- Pd$_{2}$CuIn in I4/mmm, No. 139, (100) surface plane, 4.1-Å-thick slab: r²SCAN+SOC surface formation energy 1.43 J/m²